Calculated properties

r2SCAN molecular dynamics run on Cl-modified Ru(0001) (5.3 Cl nm⁻² added to the bare surface), recoil ejection of RuCl from the surface, kick along the outward normal to the group fragment of 1 Ru and 1 Cl as a whole with ligands that it shared with its neighbours, which has 9 Ru-Ru and 2 Cl-Ru bonds to the surface and whose Ru lies 1.96 Å below the highest atom, 0.76 nm² cell at 0 K, one trajectory after a recoil of 9.321 eV finished: greatest force pulling the fragment of 1 Ru and 1 Cl back = 3.38 eV/Å, rise of the fragment of 1 Ru and 1 Cl at the greatest force = 0.54 Å, angle of its flight from the normal (as the fragment of 1 Ru and 1 Cl comes clear) = 27 degrees, kinetic energy of its lateral motion (as the fragment of 1 Ru and 1 Cl comes clear) = 0.10 eV, kinetic energy of its rotation and vibration (as the fragment of 1 Ru and 1 Cl comes clear) = 0.41 eV, kinetic energy of the slab (as the fragment of 1 Ru and 1 Cl comes clear) = 0.26 eV